{"compound": "PtS2", "system": "neutral Pt vacancy in a sheet, under +2% of biaxial strain in its plane, 36-atom cell", "method": "HSE06", "ionization potential [eV]": 6.26}
{"compound": "ordered Mg0.5Zn0.5O(10-10) surface", "space_group": "R-3m, #166", "system": "4.4 Å film", "method": "PBE+D3", "ionization potential [eV]": 4.11}